Calculated properties

Within transition-state theory on rev-vdW-DF2//r2SCAN+rVV10, the reaction O-H* + Mo(MeCp)(CO)2(NO) → O-Mo(CO)2(NO)* + MeCpH (Mo(MeCp)(CO)2(NO) = dicarbonyl(methylcyclopentadienyl)(nitrosyl)molybdenum) at a full inhibitor layer of acetylacetone (enol) (bound by Hacac + OH* → C5H7O2* + H2O; 3.6 per nm²) on amorphous Al2O3 with 7.2 OH per nm² (1.11 nm² cell, gas at 10 Pa) (remark: not checked against measurements; a surface atom is drawn up, over an unknown barrier; an unconfirmed saddle; one patch of a glass that a learned potential made; the slab has a lower form; with estimated vibrations) is found to have a common logarithm of the forward reaction rate coefficient (per second, from the adsorbed state) at 250 °C of -14.6.
Within binary-encounter-Bethe (BEB) theory on Hartree-Fock orbitals with an ωB97M-V threshold, gaseous SnCpCl3 (name: trichloro(cyclopentadienyl)tin) (remark: not checked against measurements) is found to have a maximum of the total ionization cross section σ_ion(E) for electron collisions of 22.4 Å² and an E(σ_max) for electron-impact ionization of 72 eV.
CH3C(CH2)OH/Ir(111) was studied in detailed balance with unit sticking on optB88-vdW//rev-vdW-DF2 (remark: the same calculation in rev-vdW-DF2 missed its lab check on binding energies), where its log10(k_des/s⁻¹) at 200 °C equals 2.9, its log10(k_des/s⁻¹) at 300 °C equals 5.6 and its log10(k_des/s⁻¹) at 400 °C equals 7.5.
chlorine substituting for oxygen in amorphous indium gallium zinc oxide (In:Ga:Zn = 3:1:1) (at the oxygen site bound to zinc at 2.00 and 2.06 Å and to indium at 2.12 and 2.21 Å prior to defect formation) was studied in DFT (r2SCAN) (remark: a learned potential made the glass; not checked against measurements; one site in one model), where its O vacancy filling energy relative to ½Cl2 (q = 0 empty, q = +1 filled, EF at the CBM, negative if exothermic) equals -2.75 eV and its O vacancy filling energy relative to ½Cl2 (q = +2 empty, q = +1 filled, EF at the CBM, negative if exothermic) equals -1.96 eV.
A Zn atom (bonded to 4 O; 2.25 Å from the defect) at interstitial H (charge -1; as a hydroxyl; nearest metals Zn at 2.3 Å, In at 2.5 Å, In at 2.6 Å, In at 2.8 Å and In at 2.8 Å) in amorphous In-Zn-O with In:Zn = 1:1 was studied in DFT (r2SCAN) (remark: not checked against measurements; a learned potential made the glass; metals trap two of the electrons, and in HSE06 such forms are almost never as stable as charge +1; includes a lasting rearrangement of the glass; without the cell's charged background, about 0.2 eV higher per unit of positive charge; with the core hole its sign may differ), where its initial-state ΔBE(Zn 1s) vs. the Zn mean in the defect-free film equals -0.06 eV and its initial-state chemical shift of the Zn 1s XPS binding energy from the same atom's defect-free value equals -0.21 eV.
the AlN (0001) face bearing NH3 on one in four first-layer Al atoms and NH2 on all the others, once Br has displaced 6.0 NH2/nm² (1.00 nm² slab cell) was studied in r2SCAN+rVV10 (remark: a rebuilt layer, which a real surface needn't reach; from a provisional projection; the polar slab has an unscreened field), where its baseline mean ICOHP per surviving Al–N back bond, prior to modification, surface Al that goes on to bond 1 added Br equals -5.57 eV and its average Al-N back-bond ICOHP after surface modification (unbroken bonds, surface Al with 1 added Br) equals -5.76 eV.
Within transition-state theory on rev-vdW-DF2//r2SCAN+rVV10, the reaction Hf(NMe2)4 → HfC6H18N3* + C2H6N(H)* (in which the surface's O-H bond parts, with what it took from the surface in brackets; Hf(NMe2)4 = tetrakis(dimethylamido)hafnium) on hydroxylated monoclinic HfO2(-111), with 2.3 terminal OH and 2.3 bridging OH per nm² (1.31 nm² cell, gas at 10 Pa) (remark: this method missed its lab check on sticking probabilities; with estimated vibrations) is found to have a common logarithm of the forward reaction rate coefficient (per second, from the adsorbed state) at 250 °C of 3.7.
The reaction Ru(C6H6)(chd) → C12H13Ru* + H* (by C-H scission; Ru(C6H6)(chd) = (benzene)(1,3-cyclohexadiene)ruthenium) on bare Pt(111) (1.07 nm² cell) was studied in r2SCAN+rVV10 (remark: not checked against measurements; its electronic state is in doubt), where its ΔE_rxn (separated reactants → adsorbed products, surface annealed) equals -3.32 eV.
N at the C position adjacent to a Si monovacancy in 3C-SiC (3C polytype, charge 0, spin 3/2, about C3v symmetry, nucleus: Si with 4 C at 1.88 to 1.89 Å, 4.6 Å from the atom with the most spin, mean of 3 alike) was studied in PBEsol on HSE06 geometries (remark: a state with opposed spins is lower; not HSE06's ground state; the isotropic part lacks core polarization), where its Si-29 contact hyperfine constant equals -1.98 MHz and its axial component b of the ²⁹Si hyperfine tensor (A∥ = a + 2b) equals -0.51 MHz.
Within DFT (r2SCAN), a Ga atom (bonded to 4 O at 1.81 to 1.92 Å) in melt-quenched amorphous InGaZnO4 (quench rate 3 K/ps) (no defects, quench #3) (remark: such values missed their lab check; a learned potential made the glass) is found to have a gallium-71 quadrupolar coupling C_Q of 16.4 MHz and an electric field gradient asymmetry parameter of 0.66.
Within scalar-relativistic r2SCAN, a single gas-phase pair of neutral Li and W atoms (for the lowest-energy unrestricted determinant found) is found to have a N↑ − N↓ at 0.4 Å separation of 1, a N↑ − N↓ at 0.45 Å separation of 1, a N↑ − N↓ at 0.5 Å separation of 1, a N↑ − N↓ at 0.6 Å separation of 1, a N↑ − N↓ at 0.7 Å separation of 1 and a N↑ − N↓ at 0.8 Å separation of 1.
Within optB86b-vdW on r2SCAN geometries, Mn migration by the vacancy mechanism in ZrN (Fm-3m) (on N's site, paired with a vacancy of N) (remark: not checked against measurements; activation energies built on it missed their lab check) is found to have a barrier to long-range 3D migration of 2.48 eV and a maximum saddle-point energy of the dopant-moving jumps, with the lowest dopant–vacancy pair as zero of 1.35 eV.
Within r2SCAN+rVV10, a parallel bilayer of MoSe2 with its upper layer shifted 1/6 of the cell's long diagonal from AbA AbA stacking (at +4% biaxial strain, sites lettered from the bottom, anions in capitals, AbA BcB is at 1/3) (remark: not checked against measurements) is found to have a total energy referenced to the AbA BcB-stacked structure of 54.06 meV per unit cell, a spacing of the atomic planes bounding the van der Waals gap of 3.587 angstrom and a Δφ (electrostatic potential in vacuum, above minus below) of -9.8 mV.
Within DFT (r2SCAN), an O atom (bonded to 3 In; 3.23 Å from the defect) at an O vacancy (charge 0; the missing O was bonded to 4 In; nearest metals In at 1.7 Å, In at 1.9 Å, In at 2.4 Å, In at 2.7 Å and In at 3.6 Å) in amorphous indium gallium zinc oxide with an atomic ratio of In:Ga:Zn = 2:1:1 (remark: not checked against measurements; a learned potential made the glass; with the core hole its sign may differ) is found to have an initial-state ΔBE(O 1s) vs. the O mean in the defect-free film of -0.34 eV and an initial-state chemical shift of the O 1s XPS binding energy from the same atom's defect-free value of 0.02 eV.
Within PBEsol on r2SCAN+rVV10 geometries, rutile TiO2 with 4 Sn for Ti in 8 formula units (one quasi-random cell, stress-free, space group Cm, the ideal rutile cell's axes a ≤ b) (remark: not checked against measurements) is found to have a mean Z*aa(O) of -2.53 e, a mean Born charge of oxygen in the b direction of -2.53 e and an average Born effective charge of O along the c axis of -2.96 e.
Within r2SCAN+rVV10, the reaction C2H3O2* + H2O → AcOH + OH* at a full inhibitor layer of acetic acid (bound by AcOH → C2H3O2* + ½ H2; 6.7 per nm²) on clean Cu(111) surface (in-plane cell area 1.48 nm²) is found to have a dTS(H–O) of the bond formed in the reaction of 1.46 angstrom, an O–H separation at the saddle point for the bond that breaks of 1.02 angstrom, a smallest of the 3 scissile oxygen–copper bond distances at the transition state of 1.96 angstrom, a longest oxygen–copper distance in the transition state among the 3 such bonds broken in the reaction of 3.38 angstrom, a lower bound on the saddle-point imaginary frequency of 81 cm^-1 and a zero-point energy correction to the transition-state energy relative to the separated reactants of 0.07 eV.
Ti2Sn3 (#64) (structure optimized with r2SCAN, axes chosen so that b > c > a) was studied in DFT (PBEsol), where its Sharvin conductance per unit area through the (111) plane equals 0.245 ×10¹⁵ S/m².
Within HSE06-D3(BJ)//r2SCAN+rVV10, the reaction Ge-H* + SiH3Cl → Ge-Cl* + SiH4 on H-terminated Ge(100)-(2×1), one H per surface dimer atom (in-plane cell area 1.28 nm²) (remark: r2SCAN+rVV10 missed its lab check on barriers; a lower path may exist) is found to have an activation barrier from the adsorbed state of 1.62 eV and a transition-state level, with the zero of energy at the separated reactants of 1.22 eV.
(diethylamino)trimethylsilane adsorbed on methylated amorphous SiO2 (a model of SiOCH), with 2.8 Si-CH3 and 1.4 OH per nm² (1.45 nm² cell, gas at 10 Pa) was studied in transition-state theory on ωB97M-V//r2SCAN+rVV10 (remark: not checked against measurements; one patch of a glass that a learned potential made; the slab may have a lower form), where its log10 of the fractional coverage of physisorbed or chemisorbed intact molecules in equilibrium with the gas at 250 °C, not counting reactions equals -7.0.
Bis(ethylcyclopentadienyl)ruthenium adsorbed on a full inhibitor layer of HCOOH (bound by HCOOH + NH2* → CHO2* + NH3; 4.3 per nm²) on amorphous Si3N4 with 4.3×10¹⁴ cm⁻² NH2 and 4.3×10¹⁴ cm⁻² NH (in-plane cell area 1.16 nm²) was studied in transition-state theory on ωB97M-V//r2SCAN+rVV10 (remark: not checked against measurements; one patch of a glass that a learned potential made; the slab has a lower form; with estimated vibrations), where its Arrhenius E_des for intact molecular desorption at 250 °C equals 1.12 eV, its log10 of the molecular desorption rate constant in s⁻¹ at 150 °C equals 4.8, its log10 of the molecular desorption rate constant in s⁻¹ at 250 °C equals 7.4 and its log10 of the molecular desorption rate constant in s⁻¹ at 350 °C equals 9.1.
B20 RhGe (P213) (r2SCAN structure) was studied in hybrid DFT (HSE06), where its ρ₀λ figure of merit in the constant-mean-free-path approximation equals 79.7 ×10⁻¹⁶ Ω m².
Pca21-phase HfO2 with Zr on 25% of cation sites, the Zr dopants taking adjacent cation planes normal to the polar phase's c axis in succession (no applied stress or strain, modeled with a Hf24Zr8O64 cell) was studied in DFT (PBEsol), where its lattice parameter a equals 5.235 angstrom, its unit-cell dimension along the b axis equals 5.026 angstrom and its c equals 5.049 angstrom.
Within r2SCAN with a full core hole, an O atom (of a hydroxyl; neighbours Ga at 1.92 Å (which has 5 O), In at 2.14 Å (6 O), In at 2.25 Å (6 O); H at 1.021 Å; 1.02 Å from the defect) at interstitial H (charge +1; as a hydroxyl; nearest metals Ga at 2.4 Å, In at 2.5 Å, Ga at 2.5 Å, In at 2.5 Å and In at 2.6 Å) in amorphous In-Ga oxide (In:Ga = 3:1) (1 eV broadening, energy scale calibrated to ZnO's measured peak) (remark: such values missed their lab check; a learned potential made the glass; the structure isn't a minimum in HSE06) is found to have an O K-edge onset energy (σ = 0.25 Mb) of 533.56 eV, an E_centroid (O K-edge XAS, 528–548 eV) of 540.26 eV, an energy of the 1st of 4 peaks in the oxygen K-edge X-ray absorption spectrum of 534.7 eV, a hν at the 2nd of 4 O K-edge absorption maxima of 540.0 eV, a hν at O K-edge XAS peak 3 of 4 of 545.1 eV and a position of the 4th of 4 absorption peaks at the O K edge of 546.9 eV.
Within DFT (r2SCAN), polar orthorhombic HfO2 (space group 29) with cation-site Mg at 3.12% and compensating O vacancies on 1.56% of the O sublattice (on a (111) polar-phase template at +1% epitaxial strain, in its own energetically favored orientation, one Hf31MgO63 quasirandom configuration) (remark: not checked against measurements) is found to have a minimum pseudocubic lattice parameter of 5.052 angstrom, an intermediate axis length of the pseudocubic unit cell of 5.083 angstrom and a maximum pseudocubic lattice parameter of 5.267 angstrom.
Within B3LYP-D4/C-PCM, the first intermediate in the aqueous cleavage of the B-O bond of B(OH)2-OSi(OH)3 (a cluster model of borosilicate glass) by H2O2 (keeping its O-O bond) (3 further explicit waters, etchant at 1 mol/L, associative path; at this point: adduct) is found to have an internuclear distance of the scissile B–O bond to the leaving group of 1.453 angstrom.
Within harmonic transition-state theory on optB88-vdW//rev-vdW-DF2, the reaction CoO(tmeda)* → Co(tmeda)* + O* on Co(0001) (tmeda: tetramethylethylenediamine) (remark: the same calculation in rev-vdW-DF2 missed its lab check on barriers) is found to have a log10 of the forward rate constant in s⁻¹ at 200 °C of 11.6, a log10 of the forward rate constant in s⁻¹ at 300 °C of 11.8, a log10 of the forward rate constant in s⁻¹ at 400 °C of 11.9 and a log₁₀(k_−1/s⁻¹), reverse step, per site with θ = 1 for each reacting adsorbate, T = 300 °C of 11.0.
Within DFT (PBEsol), the band of the Si-H stretch of SiH3 bonded to Si (3 modes per cell) at the reacting site after the step SiH4(g) → SiH3* + H* (at two bonded surface atoms (bare Si and bare Si)) on otherwise H-passivated (110) surface of Si (1.3 nm² per periodic cell) (remark: not checked against measurements; the product may have lower forms) is found to have a surface-normal component of the infrared intensity per cell of 25 km/mol.
vacancy-compensated In-doped HfO2 (monoclinic, P21/c) with 12.5% In on cation sites and 3.12% vacancies on O sites (cell and ions relaxed to zero stress, single Hf28In4O62 SQS cell) was studied in hybrid DFT (HSE06), where its tr(ε^S)/3 (static, relative) equals 16.4, its minimum principal value of the static relative permittivity tensor at fixed strain equals 14.2, its intermediate principal static dielectric constant (strain-clamped) equals 16.7 and its ε_max^S (static, largest principal value) equals 18.3.
the gas-phase electron–MoO2F2 collision process yielding the MoOF2⁺ fragment ion, a neutral O atom and 2 free electrons was studied in B2GP-PLYP-D3(BJ)//ωB97X-D3(BJ) (remark: not checked against measurements), where its 0 K thermochemical limit for the reaction equals 16.03 eV.
Within LC-ωPBE-D3(BJ)/SMD//B3LYP-D4, H3PO4-assisted hydrolysis of the Si–N bond in the silicon nitride cluster model Si(NH2)(OH)2-NHSiH3 in aqueous solution (3 added explicit waters, c(etchant) = 1 mol/L, along the associative path) (remark: this method missed its lab check) is found to have a ΔG(separated reactants → adduct IM3) at 25 °C of -28.3 kJ mol⁻¹, a fourth transition-state free energy with respect to infinitely separated reactants (silicon–nitrogen bond cleavage, 25 °C) of -6.9 kJ mol⁻¹ and a Gibbs energy ΔG of the post-reactive complex relative to the reactants at infinite separation (25 °C) of -53.0 kJ mol⁻¹.
the gas-phase dissociation SiEtCl2⁻ → SiCl2 + C2H5⁻ was studied in ωB97M-V//ωB97X-D3(BJ) (remark: not checked against measurements), where its D(0 K) equals 4.29 eV.
Within DFT (r2SCAN), polar orthorhombic Hf0.5Zr0.5O2 (space group 29) with cation-site Ca at 3.12% and compensating O vacancies on 1.56% of the O sublattice ((111) layer strained biaxially by +1%, random alloy modelled by a single Zr16Hf15CaO63 SQS, no domain walls, long axis as 1 and polarization direction as 3, fluorite taken as the nonpolar reference) (remark: not checked against measurements) is found to have an e33 piezoelectric coefficient of -1.14 C/m2, an e31 piezoelectric coefficient of -1.89 C/m2, an e32 piezoelectric coefficient of -1.63 C/m2, an e15 piezoelectric coefficient of -0.32 C/m2 and an e24 piezoelectric coefficient of 0.64 C/m2.